{"formula": "BiInF6", "sg": "P3", "xc": "DFT-PBEsol", "remark": "doubtful: it relaxed to a cell whose proportions differ from the given one's by over 8%", "m_e* [m_0]": 0.80}
{"formula": "Bi4Se7S", "sg": "Cm", "case": "-1.6% uniaxial strain along [010]", "xc": "r²SCAN+D3(BJ)", "m_e* [m_0]": 0.24}
{"formula": "CdCa3O4", "sg": "No. 47", "xc": "DFT-HSE06", "m_e* [m_0]": 0.36}
{"formula": "thortveitite (Sc2Si2O7)", "xc": "HLE17", "m_e* [m_0]": 2.94}
{"formula": "GaInN2", "sg": "No. 164", "xc": "DFT-r2SCAN", "m_e* [m_0]": 0.11}
{"formula": "AlFeNaH6", "sg": "No. 149", "case": "+1.5% biaxial (0001) strain at constant perpendicular cell length", "xc": "TASK", "m_e* [m_0]": 1.17}
{"formula": "BiSr2SbO4BrCl", "sg": "No. 6", "case": "under 2 GPa pressure", "xc": "DFT-r2SCAN", "m_e* [m_0]": 0.83}
{"formula": "NaCd2InS4", "sg": "I-42m", "xc": "DFT-PBEsol", "m_e* [m_0]": 0.18}